Relaxed structures from a DFT study of Mg at the Σ13 (510)[001] symmetric tilt grain boundary in fcc Al

They can include metastable forms and reference structures, such as a clean host or a free molecule. Learned potentials proposed many of the starting structures, and made any amorphous part.

A periodic cell (Al203Mg), relaxed in r2SCAN with the first 30 atoms held:
204
Lattice="11.984 0 0 0 10.1844 0 0 0 27.3918" pbc="T T T"
Al 0.999 0.685 0.149
Al 4.993 0.685 0.149
Al 8.988 0.685 0.149
Al 0.999 6.846 0.127
Al 4.993 6.846 0.127
Al 8.988 6.846 0.127
Al 2.996 8.912 0.15
Al 6.991 8.912 0.15
Al 10.985 8.912 0.15
Al 2.996 4.814 0.486
Al 6.991 4.814 0.486
Al 10.985 4.814 0.486
Al 0.999 2.981 1.488
Al 4.993 2.981 1.488
Al 8.988 2.981 1.488
Al 2.996 0.987 1.898
Al 6.991 0.987 1.898
Al 10.985 0.987 1.898
Al 2.996 7.18 25.396
Al 6.991 7.18 25.396
Al 10.985 7.18 25.396
Al 0.999 9.129 25.543
Al 4.993 9.129 25.543
Al 8.988 9.129 25.543
Al 2.996 1.047 25.821
Al 6.991 1.047 25.821
Al 10.985 1.047 25.821
Al 0.999 3.084 26.283
Al 4.993 3.084 26.283
Al 8.988 3.084 26.283
Al 0.999 9.09 2.147
Al 4.993 9.09 2.148
Al 8.989 9.089 2.149
Al 2.995 7.156 2.308
Al 6.991 7.158 2.311
Al 10.986 7.158 2.311
Al 0.997 5.331 2.74
Al 4.992 5.332 2.741
Al 8.986 5.332 2.74
Al 2.996 3.387 3.293
Al 6.993 3.385 3.293
Al 10.985 3.384 3.294
Al 0.995 1.353 3.769
Al 4.992 1.353 3.77
Al 8.986 1.352 3.769
Al 2.995 9.537 4.091
Al 6.99 9.536 4.089
Al 10.987 9.537 4.089
Al 0.997 7.587 4.418
Al 4.992 7.586 4.418
Al 8.988 7.585 4.415
Al 2.993 5.684 4.792
Al 6.989 5.683 4.794
Al 10.984 5.683 4.796
Al 0.995 3.749 5.229
Al 4.988 3.748 5.23
Al 8.985 3.749 5.231
Al 2.993 1.773 5.647
Al 6.988 1.769 5.649
Al 10.984 1.771 5.65
Al 0.994 9.97 6.03
Al 4.988 9.969 6.031
Al 8.984 9.967 6.033
Al 2.991 8 6.403
Al 6.987 7.999 6.4
Al 10.981 7.998 6.399
Al 0.994 6.056 6.799
Al 4.988 6.057 6.8
Al 8.983 6.052 6.796
Al 2.991 4.122 7.194
Al 6.987 4.116 7.192
Al 10.982 4.117 7.192
Al 0.99 2.178 7.596
Al 4.988 2.177 7.595
Al 8.982 2.176 7.591
Al 2.989 0.214 7.966
Al 6.984 0.201 7.969
Al 10.98 0.203 7.969
Al 0.991 8.412 8.341
Al 4.983 8.413 8.341
Al 8.98 8.407 8.346
Al 2.99 6.436 8.77
Al 6.99 6.43 8.752
Al 10.975 6.43 8.752
Al 0.985 4.496 9.216
Al 4.993 4.497 9.216
Al 8.982 4.493 9.21
Al 2.987 2.586 9.562
Al 6.996 2.577 9.561
Al 10.966 2.58 9.561
Al 0.989 0.634 9.909
Al 4.985 0.636 9.907
Al 8.977 0.625 9.907
Al 6.983 8.818 10.248
Al 10.975 8.819 10.248
Al 2.987 8.855 10.234
Al 0.983 6.837 10.701
Al 4.994 6.836 10.703
Al 8.981 6.788 10.709
Al 6.971 4.849 11.235
Al 10.996 4.85 11.237
Mg 2.989 4.823 11.416
Al 0.922 2.955 11.69
Al 5.054 2.956 11.691
Al 8.979 3.043 11.708
Al 7.012 1.058 11.845
Al 10.944 1.058 11.845
Al 2.987 1.119 11.858
Al 8.975 9.146 12.12
Al 0.98 9.196 12.117
Al 4.984 9.199 12.116
Al 6.991 7.124 12.581
Al 10.976 7.127 12.581
Al 2.991 7.259 12.567
Al 6.987 3.344 13.838
Al 10.957 3.345 13.838
Al 0.96 1.271 13.872
Al 5.003 1.273 13.871
Al 8.975 1.285 13.861
Al 2.981 3.258 13.929
Al 2.98 9.548 13.867
Al 6.981 9.503 13.859
Al 10.964 9.503 13.859
Al 1.012 5.346 14.108
Al 4.949 5.343 14.131
Al 8.972 5.376 14.237
Al 2.974 7.208 15.183
Al 6.954 7.196 15.188
Al 10.988 7.194 15.186
Al 0.981 9.199 15.613
Al 4.979 9.198 15.612
Al 8.972 9.191 15.609
Al 2.982 1.087 15.887
Al 6.981 1.091 15.867
Al 10.967 1.09 15.867
Al 0.977 3.027 16.031
Al 4.989 3.026 16.034
Al 8.975 3.026 16.033
Al 2.981 4.859 16.445
Al 6.971 4.856 16.45
Al 10.97 4.857 16.453
Al 0.988 6.804 17.008
Al 4.976 6.804 17.006
Al 8.974 6.805 17
Al 2.982 8.833 17.479
Al 6.977 8.832 17.477
Al 10.971 8.832 17.477
Al 8.976 0.648 17.807
Al 0.983 0.652 17.808
Al 4.985 0.652 17.808
Al 2.985 2.606 18.14
Al 6.982 2.604 18.134
Al 10.971 2.602 18.135
Al 0.988 4.51 18.507
Al 4.98 4.51 18.507
Al 8.976 4.512 18.506
Al 2.983 6.449 18.944
Al 6.977 6.447 18.938
Al 10.971 6.447 18.94
Al 0.987 8.426 19.357
Al 4.984 8.426 19.356
Al 8.977 8.424 19.358
Al 2.986 0.228 19.745
Al 6.981 0.227 19.745
Al 10.975 0.226 19.745
Al 0.991 2.199 20.12
Al 4.988 2.199 20.118
Al 8.98 2.198 20.118
Al 2.99 4.145 20.511
Al 6.984 4.144 20.51
Al 10.978 4.144 20.51
Al 0.99 6.084 20.899
Al 4.986 6.084 20.899
Al 8.98 6.084 20.897
Al 2.99 8.026 21.304
Al 6.983 8.027 21.302
Al 10.977 8.026 21.303
Al 0.994 10 21.683
Al 4.989 10.001 21.683
Al 8.983 10.002 21.683
Al 2.993 1.798 22.061
Al 6.987 1.798 22.061
Al 10.98 1.797 22.062
Al 0.997 3.774 22.467
Al 4.993 3.772 22.466
Al 8.987 3.772 22.465
Al 2.994 5.711 22.913
Al 6.989 5.711 22.912
Al 10.983 5.711 22.914
Al 0.996 7.624 23.266
Al 4.99 7.624 23.265
Al 8.984 7.624 23.266
Al 2.994 9.577 23.619
Al 6.988 9.577 23.617
Al 10.982 9.576 23.618
Al 0.998 1.391 23.959
Al 4.993 1.392 23.959
Al 8.988 1.391 23.959
Al 2.993 3.415 24.415
Al 6.987 3.414 24.416
Al 10.983 3.414 24.416
Al 0.999 5.364 24.938
Al 4.997 5.363 24.936
Al 8.989 5.364 24.935

A periodic cell (Al203Mg), relaxed in r2SCAN with the first 30 atoms held:
204
Lattice="11.984 0 0 0 10.1844 0 0 0 27.3918" pbc="T T T"
Al 0.999 0.685 0.149
Al 4.993 0.685 0.149
Al 8.988 0.685 0.149
Al 0.999 6.846 0.127
Al 4.993 6.846 0.127
Al 8.988 6.846 0.127
Al 2.996 8.912 0.15
Al 6.991 8.912 0.15
Al 10.985 8.912 0.15
Al 2.996 4.814 0.486
Al 6.991 4.814 0.486
Al 10.985 4.814 0.486
Al 0.999 2.981 1.488
Al 4.993 2.981 1.488
Al 8.988 2.981 1.488
Al 2.996 0.987 1.898
Al 6.991 0.987 1.898
Al 10.985 0.987 1.898
Al 2.996 7.18 25.396
Al 6.991 7.18 25.396
Al 10.985 7.18 25.396
Al 0.999 9.129 25.543
Al 4.993 9.129 25.543
Al 8.988 9.129 25.543
Al 2.996 1.047 25.821
Al 6.991 1.047 25.821
Al 10.985 1.047 25.821
Al 0.999 3.084 26.283
Al 4.993 3.084 26.283
Al 8.988 3.084 26.283
Al 0.999 9.089 2.146
Al 4.994 9.088 2.145
Al 8.987 9.086 2.145
Al 2.995 7.156 2.308
Al 6.991 7.153 2.308
Al 10.986 7.155 2.31
Al 0.997 5.329 2.74
Al 4.989 5.328 2.739
Al 8.989 5.328 2.737
Al 2.996 3.381 3.291
Al 6.991 3.381 3.292
Al 10.986 3.38 3.294
Al 0.995 1.345 3.769
Al 4.991 1.344 3.767
Al 8.987 1.344 3.768
Al 2.995 9.528 4.088
Al 6.99 9.529 4.085
Al 10.986 9.528 4.088
Al 0.997 7.581 4.413
Al 4.992 7.579 4.413
Al 8.989 7.578 4.412
Al 2.993 5.676 4.788
Al 6.99 5.676 4.789
Al 10.985 5.677 4.789
Al 0.995 3.737 5.225
Al 4.989 3.737 5.221
Al 8.986 3.737 5.222
Al 2.993 1.756 5.642
Al 6.988 1.756 5.643
Al 10.984 1.756 5.645
Al 0.993 9.953 6.028
Al 4.989 9.954 6.025
Al 8.983 9.954 6.027
Al 2.992 7.985 6.395
Al 6.987 7.986 6.389
Al 10.981 7.986 6.396
Al 0.992 6.043 6.792
Al 4.987 6.042 6.787
Al 8.985 6.042 6.786
Al 2.991 4.104 7.181
Al 6.986 4.101 7.174
Al 10.981 4.104 7.181
Al 0.99 2.156 7.589
Al 4.988 2.155 7.584
Al 8.979 2.156 7.584
Al 2.991 0.185 7.966
Al 6.985 0.182 7.96
Al 10.976 0.185 7.966
Al 0.988 8.384 8.341
Al 4.982 8.387 8.339
Al 8.983 8.388 8.338
Al 6.984 6.413 8.735
Al 2.988 6.413 8.752
Al 10.98 6.413 8.754
Al 0.988 4.479 9.182
Al 4.992 4.472 9.181
Al 8.976 4.473 9.183
Al 2.986 2.563 9.544
Al 6.984 2.555 9.538
Al 10.975 2.562 9.544
Al 0.987 0.6 9.895
Al 4.983 0.612 9.897
Al 8.979 0.613 9.896
Al 2.988 8.795 10.239
Al 6.981 8.795 10.233
Al 10.974 8.794 10.238
Al 0.988 6.772 10.72
Al 4.995 6.771 10.686
Al 8.971 6.773 10.686
Al 2.99 4.826 11.207
Al 6.986 4.826 11.199
Al 10.975 4.825 11.205
Al 0.987 2.973 11.622
Al 8.973 3.002 11.649
Al 4.993 3.006 11.652
Al 2.995 1.053 11.824
Al 6.981 1.06 11.824
Al 10.966 1.053 11.822
Al 0.985 9.135 12.109
Al 4.99 9.151 12.101
Al 8.965 9.151 12.101
Al 3.057 7.123 12.558
Al 6.985 7.093 12.583
Al 10.909 7.125 12.555
Al 0.984 5.313 13.393
Al 0.986 1.259 13.8
Al 4.997 1.28 13.834
Al 8.961 1.279 13.832
Al 3.045 3.334 13.751
Al 10.911 3.333 13.75
Al 6.975 3.356 13.794
Al 2.987 9.491 13.838
Al 6.976 9.502 13.843
Al 10.966 9.493 13.838
Al 4.986 5.39 14.28
Al 8.966 5.384 14.274
Al 2.913 7.169 15.167
Al 6.975 7.217 15.193
Al 11.035 7.166 15.163
Al 0.984 9.192 15.598
Al 4.97 9.197 15.591
Al 8.982 9.196 15.591
Al 2.99 1.086 15.84
Al 6.978 1.103 15.842
Al 10.967 1.087 15.84
Mg 0.985 3.183 15.895
Al 4.983 3.027 16.008
Al 8.977 3.026 16.004
Al 6.978 4.865 16.457
Al 3.078 4.923 16.556
Al 10.872 4.922 16.556
Al 0.987 6.796 17.032
Al 4.991 6.849 17.018
Al 8.966 6.847 17.015
Al 2.981 8.843 17.466
Al 10.974 8.843 17.466
Al 6.977 8.864 17.471
Al 0.988 0.67 17.784
Al 4.985 0.66 17.794
Al 8.975 0.66 17.794
Al 2.995 2.613 18.127
Al 6.98 2.613 18.124
Al 10.965 2.61 18.128
Al 0.988 4.524 18.537
Al 5.003 4.524 18.532
Al 8.955 4.522 18.529
Al 6.978 6.469 18.947
Al 2.989 6.474 18.973
Al 10.967 6.474 18.974
Al 0.989 8.443 19.351
Al 4.985 8.445 19.365
Al 8.977 8.445 19.362
Al 2.985 0.237 19.74
Al 6.98 0.244 19.745
Al 10.977 0.238 19.738
Al 0.993 2.204 20.118
Al 4.986 2.204 20.116
Al 8.982 2.203 20.113
Al 6.984 4.149 20.522
Al 10.976 4.149 20.519
Al 2.994 4.15 20.52
Al 0.991 6.097 20.915
Al 4.988 6.095 20.908
Al 8.978 6.094 20.907
Al 2.988 8.041 21.311
Al 6.984 8.037 21.301
Al 10.979 8.041 21.311
Al 0.994 10.012 21.68
Al 4.987 10.012 21.684
Al 8.984 10.011 21.684
Al 2.994 1.804 22.061
Al 6.985 1.805 22.065
Al 10.98 1.803 22.061
Al 0.998 3.78 22.471
Al 4.992 3.779 22.471
Al 8.984 3.777 22.47
Al 2.996 5.717 22.918
Al 6.987 5.718 22.921
Al 10.983 5.717 22.917
Al 0.998 7.629 23.271
Al 4.989 7.633 23.271
Al 8.986 7.632 23.27
Al 2.994 9.583 23.621
Al 6.988 9.581 23.622
Al 10.982 9.582 23.621
Al 1 1.396 23.961
Al 4.992 1.396 23.962
Al 8.986 1.396 23.96
Al 2.993 3.417 24.419
Al 6.988 3.417 24.418
Al 10.982 3.416 24.417
Al 1.003 5.365 24.943
Al 4.996 5.366 24.939
Al 8.987 5.365 24.939

A periodic cell (Al203Mg), relaxed in r2SCAN with the first 30 atoms held:
204
Lattice="11.984 0 0 0 10.1844 0 0 0 27.3918" pbc="T T T"
Al 0.999 0.685 0.149
Al 4.993 0.685 0.149
Al 8.988 0.685 0.149
Al 0.999 6.846 0.127
Al 4.993 6.846 0.127
Al 8.988 6.846 0.127
Al 2.996 8.912 0.15
Al 6.991 8.912 0.15
Al 10.985 8.912 0.15
Al 2.996 4.814 0.486
Al 6.991 4.814 0.486
Al 10.985 4.814 0.486
Al 0.999 2.981 1.488
Al 4.993 2.981 1.488
Al 8.988 2.981 1.488
Al 2.996 0.987 1.898
Al 6.991 0.987 1.898
Al 10.985 0.987 1.898
Al 2.996 7.18 25.396
Al 6.991 7.18 25.396
Al 10.985 7.18 25.396
Al 0.999 9.129 25.543
Al 4.993 9.129 25.543
Al 8.988 9.129 25.543
Al 2.996 1.047 25.821
Al 6.991 1.047 25.821
Al 10.985 1.047 25.821
Al 0.999 3.084 26.283
Al 4.993 3.084 26.283
Al 8.988 3.084 26.283
Al 0.999 9.091 2.148
Al 4.992 9.091 2.148
Al 8.988 9.089 2.147
Al 2.994 7.158 2.311
Al 6.99 7.157 2.31
Al 10.986 7.157 2.311
Al 0.996 5.331 2.742
Al 4.991 5.331 2.742
Al 8.986 5.332 2.74
Al 2.996 3.386 3.294
Al 6.99 3.386 3.291
Al 10.987 3.386 3.295
Al 0.997 1.352 3.771
Al 4.991 1.352 3.77
Al 8.986 1.351 3.77
Al 2.995 9.536 4.093
Al 6.99 9.535 4.09
Al 10.985 9.535 4.091
Al 0.999 7.585 4.419
Al 4.991 7.585 4.418
Al 8.987 7.583 4.416
Al 2.993 5.683 4.794
Al 6.988 5.682 4.793
Al 10.985 5.683 4.794
Al 0.996 3.747 5.231
Al 4.989 3.747 5.228
Al 8.985 3.747 5.227
Al 2.994 1.769 5.649
Al 6.988 1.769 5.646
Al 10.984 1.768 5.649
Al 0.993 9.965 6.03
Al 4.989 9.964 6.03
Al 8.983 9.966 6.028
Al 2.992 7.995 6.401
Al 6.987 7.996 6.396
Al 10.982 7.997 6.396
Al 0.996 6.055 6.799
Al 4.985 6.054 6.8
Al 8.982 6.054 6.794
Al 2.991 4.122 7.194
Al 6.986 4.117 7.186
Al 10.981 4.117 7.188
Al 0.991 2.177 7.596
Al 4.987 2.176 7.596
Al 8.981 2.173 7.59
Al 2.988 0.207 7.966
Al 6.985 0.201 7.965
Al 10.979 0.201 7.965
Al 0.991 8.402 8.344
Al 4.983 8.401 8.345
Al 8.98 8.404 8.34
Al 2.989 6.428 8.774
Al 6.981 6.426 8.752
Al 10.982 6.428 8.753
Al 0.988 4.496 9.201
Al 4.987 4.494 9.201
Al 8.979 4.488 9.193
Al 2.986 2.593 9.562
Al 6.983 2.582 9.557
Al 10.975 2.583 9.559
Al 0.987 0.63 9.898
Al 4.984 0.63 9.898
Al 8.979 0.638 9.901
Al 2.985 8.82 10.231
Al 6.981 8.815 10.233
Al 10.976 8.813 10.231
Al 0.978 6.79 10.718
Al 4.995 6.787 10.721
Al 8.978 6.789 10.677
Al 6.984 4.843 11.23
Al 10.982 4.844 11.228
Al 2.986 4.851 11.255
Al 0.984 3.01 11.662
Al 4.988 3.016 11.668
Al 8.98 3.035 11.684
Al 2.985 1.078 11.819
Al 6.986 1.083 11.834
Al 10.967 1.081 11.834
Al 0.976 9.175 12.1
Al 4.989 9.178 12.099
Al 8.975 9.181 12.093
Al 10.922 7.148 12.549
Al 2.987 7.202 12.528
Al 7.039 7.144 12.553
Al 1.005 5.339 13.54
Al 4.954 5.343 13.571
Al 0.961 1.273 13.829
Al 5.004 1.274 13.828
Al 8.975 1.283 13.843
Al 2.982 3.26 13.768
Al 6.993 3.341 13.824
Al 10.955 3.343 13.826
Al 6.981 9.502 13.841
Al 10.965 9.503 13.841
Al 2.98 9.55 13.838
Al 8.971 5.384 14.242
Al 2.977 7.27 15.146
Al 6.903 7.174 15.156
Al 11.037 7.171 15.154
Al 0.987 9.218 15.596
Al 4.974 9.22 15.596
Al 8.973 9.159 15.583
Al 2.982 1.13 15.848
Al 7.007 1.065 15.857
Al 10.944 1.064 15.856
Al 0.912 2.969 16.005
Al 5.055 2.969 16.003
Al 8.975 3.029 16.014
Mg 2.982 4.831 16.287
Al 6.96 4.863 16.448
Al 10.982 4.862 16.452
Al 8.975 6.804 16.973
Al 0.991 6.851 17.025
Al 4.974 6.851 17.028
Al 6.978 8.836 17.462
Al 10.969 8.834 17.46
Al 2.982 8.87 17.479
Al 8.976 0.635 17.799
Al 0.983 0.654 17.798
Al 4.986 0.655 17.799
Al 2.984 2.596 18.142
Al 6.993 2.6 18.13
Al 10.959 2.598 18.131
Al 0.983 4.511 18.49
Al 4.984 4.514 18.492
Al 8.976 4.516 18.494
Al 2.984 6.458 18.947
Al 6.986 6.451 18.941
Al 10.963 6.452 18.941
Al 0.986 8.438 19.361
Al 4.984 8.438 19.363
Al 8.978 8.429 19.354
Al 2.986 0.234 19.746
Al 6.978 0.226 19.74
Al 10.975 0.227 19.74
Al 0.989 2.2 20.116
Al 4.988 2.201 20.118
Al 8.98 2.199 20.115
Al 2.99 4.146 20.51
Al 6.983 4.143 20.504
Al 10.979 4.142 20.504
Al 0.988 6.086 20.898
Al 4.988 6.086 20.899
Al 8.979 6.082 20.896
Al 2.989 8.03 21.302
Al 6.983 8.027 21.298
Al 10.976 8.028 21.3
Al 0.994 10.005 21.682
Al 4.988 10.006 21.683
Al 8.983 10.001 21.679
Al 2.993 1.802 22.063
Al 6.986 1.799 22.06
Al 10.979 1.798 22.059
Al 0.997 3.773 22.466
Al 4.993 3.776 22.467
Al 8.984 3.774 22.463
Al 2.995 5.713 22.914
Al 6.987 5.712 22.912
Al 10.981 5.711 22.911
Al 0.995 7.625 23.265
Al 4.992 7.626 23.266
Al 8.983 7.626 23.267
Al 2.994 9.578 23.619
Al 6.987 9.576 23.619
Al 10.982 9.577 23.619
Al 0.997 1.392 23.96
Al 4.994 1.393 23.961
Al 8.987 1.391 23.962
Al 2.993 3.415 24.416
Al 6.988 3.413 24.415
Al 10.98 3.412 24.414
Al 1 5.363 24.935
Al 4.997 5.365 24.938
Al 8.989 5.364 24.935

A periodic cell (Al204), relaxed in r2SCAN with the first 30 atoms held:
204
Lattice="11.984 0 0 0 10.1844 0 0 0 27.3918" pbc="T T T"
Al 0.999 0.685 0.149
Al 4.993 0.685 0.149
Al 8.988 0.685 0.149
Al 0.999 6.846 0.127
Al 4.993 6.846 0.127
Al 8.988 6.846 0.127
Al 2.996 8.912 0.15
Al 6.991 8.912 0.15
Al 10.985 8.912 0.15
Al 2.996 4.814 0.486
Al 6.991 4.814 0.486
Al 10.985 4.814 0.486
Al 0.999 2.981 1.488
Al 4.993 2.981 1.488
Al 8.988 2.981 1.488
Al 2.996 0.987 1.898
Al 6.991 0.987 1.898
Al 10.985 0.987 1.898
Al 2.996 7.18 25.396
Al 6.991 7.18 25.396
Al 10.985 7.18 25.396
Al 0.999 9.129 25.543
Al 4.993 9.129 25.543
Al 8.988 9.129 25.543
Al 2.996 1.047 25.821
Al 6.991 1.047 25.821
Al 10.985 1.047 25.821
Al 0.999 3.084 26.283
Al 4.993 3.084 26.283
Al 8.988 3.084 26.283
Al 0.998 9.092 2.149
Al 4.993 9.093 2.149
Al 8.987 9.091 2.148
Al 2.995 7.16 2.313
Al 6.989 7.159 2.312
Al 10.985 7.158 2.313
Al 0.997 5.333 2.743
Al 4.989 5.332 2.744
Al 8.985 5.332 2.742
Al 2.996 3.388 3.296
Al 6.99 3.388 3.294
Al 10.986 3.388 3.296
Al 0.996 1.354 3.772
Al 4.99 1.355 3.773
Al 8.985 1.354 3.772
Al 2.995 9.539 4.096
Al 6.989 9.54 4.093
Al 10.984 9.539 4.093
Al 0.998 7.589 4.421
Al 4.99 7.589 4.421
Al 8.986 7.587 4.419
Al 2.993 5.687 4.797
Al 6.987 5.686 4.796
Al 10.984 5.687 4.797
Al 0.996 3.751 5.233
Al 4.989 3.751 5.232
Al 8.984 3.751 5.23
Al 2.994 1.774 5.652
Al 6.987 1.774 5.651
Al 10.984 1.773 5.653
Al 0.993 9.971 6.034
Al 4.988 9.971 6.034
Al 8.982 9.972 6.032
Al 2.992 8.002 6.405
Al 6.986 8.003 6.399
Al 10.981 8.004 6.399
Al 0.995 6.061 6.803
Al 4.984 6.061 6.803
Al 8.982 6.06 6.797
Al 2.991 4.126 7.199
Al 6.985 4.123 7.191
Al 10.98 4.123 7.192
Al 0.99 2.182 7.602
Al 4.986 2.182 7.602
Al 8.98 2.18 7.596
Al 2.988 0.215 7.972
Al 6.984 0.211 7.972
Al 10.977 0.21 7.971
Al 0.99 8.41 8.349
Al 4.981 8.41 8.35
Al 8.978 8.415 8.345
Al 2.989 6.436 8.781
Al 6.979 6.436 8.755
Al 10.981 6.436 8.755
Al 0.987 4.502 9.203
Al 4.987 4.502 9.202
Al 8.979 4.494 9.198
Al 2.985 2.598 9.576
Al 6.98 2.592 9.57
Al 10.977 2.591 9.57
Al 0.988 0.64 9.909
Al 4.981 0.64 9.909
Al 8.977 0.652 9.912
Al 2.986 8.833 10.237
Al 6.981 8.829 10.238
Al 10.974 8.828 10.237
Al 0.974 6.803 10.72
Al 4.997 6.8 10.722
Al 8.977 6.802 10.672
Al 2.986 4.859 11.25
Al 6.982 4.854 11.236
Al 10.978 4.854 11.233
Al 0.991 3.022 11.678
Al 4.978 3.023 11.679
Al 8.978 3.051 11.708
Al 2.984 1.095 11.854
Al 6.982 1.097 11.851
Al 10.971 1.097 11.851
Al 0.976 9.188 12.112
Al 4.986 9.189 12.112
Al 8.974 9.2 12.104
Al 2.986 7.21 12.519
Al 7.059 7.167 12.549
Al 10.901 7.169 12.546
Al 0.977 5.372 13.457
Al 4.987 5.376 13.458
Al 0.986 1.294 13.853
Al 4.978 1.295 13.853
Al 8.975 1.292 13.857
Al 6.975 3.348 13.851
Al 2.984 3.358 13.876
Al 10.971 3.35 13.853
Al 2.98 9.516 13.857
Al 6.973 9.514 13.855
Al 10.971 9.516 13.855
Al 8.972 5.374 14.235
Al 2.977 7.125 15.129
Al 6.903 7.163 15.152
Al 11.038 7.161 15.151
Al 0.991 9.181 15.596
Al 4.969 9.181 15.595
Al 8.972 9.171 15.585
Al 2.982 1.091 15.863
Al 6.975 1.089 15.858
Al 10.975 1.089 15.859
Al 0.983 3.04 16.006
Al 4.983 3.041 16.006
Al 8.976 3.018 16.026
Al 2.979 4.85 16.485
Al 6.976 4.854 16.46
Al 10.969 4.854 16.463
Al 0.998 6.805 17.015
Al 4.969 6.806 17.016
Al 8.975 6.806 16.971
Al 2.981 8.827 17.46
Al 6.977 8.83 17.456
Al 10.97 8.83 17.455
Al 0.985 0.647 17.791
Al 4.984 0.648 17.791
Al 8.977 0.638 17.793
Al 2.984 2.589 18.142
Al 6.981 2.598 18.133
Al 10.972 2.596 18.134
Al 0.989 4.503 18.503
Al 4.978 4.505 18.504
Al 8.976 4.511 18.496
Al 6.981 6.447 18.936
Al 10.968 6.447 18.937
Al 2.983 6.448 18.959
Al 8.978 8.423 19.349
Al 0.985 8.427 19.351
Al 4.986 8.427 19.352
Al 2.986 0.218 19.735
Al 6.98 0.221 19.734
Al 10.976 0.222 19.734
Al 0.992 2.192 20.114
Al 4.986 2.192 20.114
Al 8.981 2.194 20.108
Al 2.99 4.136 20.515
Al 6.985 4.139 20.506
Al 10.978 4.138 20.507
Al 0.988 6.081 20.899
Al 4.988 6.081 20.9
Al 8.979 6.08 20.893
Al 2.989 8.026 21.301
Al 6.984 8.025 21.295
Al 10.978 8.025 21.296
Al 0.995 9.999 21.677
Al 4.989 10 21.678
Al 8.984 9.998 21.676
Al 2.992 1.793 22.058
Al 6.987 1.793 22.058
Al 10.979 1.793 22.058
Al 0.996 3.769 22.464
Al 4.993 3.77 22.463
Al 8.986 3.769 22.461
Al 2.995 5.71 22.911
Al 6.989 5.71 22.911
Al 10.982 5.71 22.911
Al 0.996 7.623 23.266
Al 4.992 7.624 23.266
Al 8.985 7.626 23.265
Al 2.993 9.575 23.619
Al 6.989 9.575 23.616
Al 10.982 9.575 23.616
Al 0.998 1.389 23.957
Al 4.993 1.389 23.959
Al 8.987 1.389 23.957
Al 2.993 3.41 24.412
Al 6.988 3.411 24.413
Al 10.982 3.41 24.411
Al 1 5.362 24.935
Al 4.996 5.362 24.935
Al 8.989 5.362 24.932
